Simulation summary

Crystal	Functional	Remark	Result
the reaction CH3OH* → CH2OH* + H* on N-terminated ε-TaN(10-11)	rev-vdW-DF2	this method missed its lab check	E_a from the adsorbed reactant 0.82 eV; TS energy vs. gas-phase reactant -0.66 eV
the reaction C2H4* → CH2CH* + H* on Mo(110)	RPBE//rev-vdW-DF2	-	E_a from the adsorbed reactant 0.47 eV; TS energy vs. gas-phase reactant -0.47 eV
splitting of adsorbed SiH into hydrogen and silicon adatoms on the NiSi(111) face with a mixed nickel and silicon termination	rev-vdW-DF2	this method missed its lab check	E_a from the adsorbed reactant 0.56 eV
H-transfer step from adsorbed CH3CH to the Pt(111) surface, CH3CH* → CH2CH* + H*	rev-vdW-DF2	this method missed its lab check	E_a from the adsorbed reactant 0.56 eV
H-transfer step from adsorbed CH2CHCH2O to the Ru(0001) surface, CH2CHCH2O* → CH2CHCHO* + H*	RPBE//rev-vdW-DF2	-	E_a from the adsorbed reactant 0.48 eV
the reaction CHNH2* → CNH2* + H* on Si-terminated HfSi(210) (axes b < c < a)	r2SCAN+rVV10//rev-vdW-DF2	the same calculation in rev-vdW-DF2 missed its lab check	E_a from the adsorbed reactant 1.20 eV
splitting of chemisorbed CH3CH(CH2)CH3 into adsorbed CH3C(CH2)CH3 and a hydrogen adatom on Al-terminated Al3Ti(110)	optB88-vdW//rev-vdW-DF2	the same calculation in rev-vdW-DF2 missed its lab check	E_a from the adsorbed reactant 0.99 eV
the reaction Ir(CH3CH(CH2)CH3)(CO)3* → Ir(CH3C(CH2)CH3)(CO)3* + H* on Al/Ir-terminated IrAl(110)	RPBE//rev-vdW-DF2	further bonds break past the saddle	E_a from the adsorbed reactant 0.72 eV